Calculated properties

At the r2SCAN+rVV10 level, the perovskite polymorph of SrHfO3 (P-1 phase, (110) film, biaxial strain of 0%, a ≤ b in pseudocubic notation) (remark: this method missed its lab check; r2SCAN+rVV10 missed a lab check of how strain shifts anatase's soft mode) shows a soft-mode share of the ionic permittivity along b of 0.15 and a soft-mode share of the ionic permittivity along c of 0.15.